Simulation summary

orthorhombic Ti6RhGa5 (Immm) was studied in r2SCAN, harmonic, where its highest phonon frequency calculated with r2SCAN equals 303 cm-1, its lowest phonon frequency at cell-doubling wave vectors from r2SCAN (negative values denote imaginary modes) equals 65 cm-1 and its top-to-bottom frequency ratio of the lowest-lying gap in the r2SCAN phonon spectrum (set to 1 in the absence of a gap) equals 1.00. tetragonal YCuSn2 (P4/nmm) was studied in DFT-r2SCAN, where its ω_p,mid/ω_p,max (principal values) equals 1, its fraction of incident solar radiation absorbed by a flat surface equals 34 %, its luminous transmittance in daylight (200 nm film) equals 0.00 %, its plasmonic quality factor −ε_1/ε_2 at 555 nm equals 0.17, its reflectivity at 555 nm equals 46 % and its reflectivity difference ΔR between polarisations at λ = 555 nm equals 5 points. cubic Pd3SnH (Pm-3m) was studied in DFT-r2SCAN, where its mass per unit volume equals 10.89 g/cm^3, its formation energy with respect to competing phases equals 31 meV atom⁻¹, its cohesive energy (E_coh) equals 3.94 eV atom⁻¹ and its DOS at E_F equals 0.56 per eV per atom. Within r2SCAN+rVV10, alpha-BaZn2As2 (Pnma) is found to have a mass per unit volume of 6.09 g/cm^3, a formation energy with respect to competing phases of -121 meV atom⁻¹ and a cohesive energy (E_coh) of 3.18 eV atom⁻¹. Within anisotropic Eliashberg theory in r2SCAN, orthorhombic LaRhGa4 (Pmma) (spin-orbit: if heavy) is found to have an anisotropic Eliashberg Tc with the r2SCAN functional (incl. SOC correction, if any) of 0.5 K. Within r2SCANh, tetragonal BaSr3Ti4O12 (P4/mmm) is found to have a magnetization M of 0.0 μB/atom. C15 ZrZn2 was studied in DFT-r2SCAN, where its shear modulus of elasticity equals 73 GPa and its Young's modulus equals 180 GPa. Within r2SCAN+rVV10, monoclinic Dy2MgTiO6 (P2_1/c) is found to have a minimum optical vibrational frequency of 85 cm-1, a highest zone-centre phonon wavenumber with the longitudinal-optical (LO) correction of 716 cm-1, a total bandwidth of hyperbolic dispersion of 306 cm-1 and an ω_min of the polar optical modes of 108 cm-1. Within a photodiode's simulation (drift-diffusion, with HSE06's gap and AMSET on r2SCAN's bands), scheelite-type YVO4 is found to have a photodetector bandwidth of 1.40 GHz, a bandwidth-efficiency product (BEP) of 1.40 GHz, a saturation photocurrent per unit area of 248.5 A/cm² and a quantum efficiency under 193 nm illumination of 100 %. Within DFT-r2SCAN, tetragonal CoOs3 (I4/mmm) is found to have a calculated bandgap energy of 0.0 eV. Within DFT-r2SCAN, a tetragonal MnGe2(110) slab (I4/mcm) is found to have a surface energy γ of 1.0 J m-2. Within phonons at Γ and the response to a field (r2SCAN+rVV10), BaSi2-type BaGe2 (temperature: 600, bands: hse06, carriers: holes, doping: 19) is found to have a static dielectric constant used in AMSET of 18.6 and an effective polar phonon frequency in energy units of 15 meV. Within r2SCANh, of the electrons alone, at long wavelengths, Cu2CdSiTe3S (Cm) is found to have a linear birefringence of 0.125 and an optical refractive index of 2.926. Within r2SCAN+rVV10, tetragonal In4Sb3P (I-42m) is found to have a magnetization M of 0.0 μB/atom. Within DFT-r2SCAN, hexagonal Y2InN (P6_3/mmc) is found to have a V/N of 21 Å³/atom. Within DFT-r2SCAN, rhombohedral SrSb3O6 (R-3) is found to have a calculated bandgap energy of 0.0 eV.